r2SCAN+rVV10 predicts that a surface W atom (bonded to H and 10 W; level with the adsorbate-free surface's top heavy atom) beside intact adsorbed Ta(NMe2)5 on bare W(110) (coverage 0.88 per nm²) (remark: partly dissociated, with a bond stretched by over 18%; at best metastable, as a reacted form is lower) has a r(W-H) of 2.21 Å, a shortest W–W bond of 2.67 Å and a longest W–W bond of 3.19 Å.